- PbSe2Sn3Te2 (I4/mmm): LDA (VWN) (remark: doubtful: it includes the strain energy of another functional's geometry) mixing energy relative to Pb2SeTe and Sn2SeTe in the P4/mmm structure -2.720 meV per atom